Computed values

r2SCAN+rVV10 gives SiSe (space group No. 2) a density of 3.75 g cm⁻³, a signed distance to the hull of all other phases (positive above) of 29 meV/atom and a cohesive energy Ec of 4.11 eV/atom.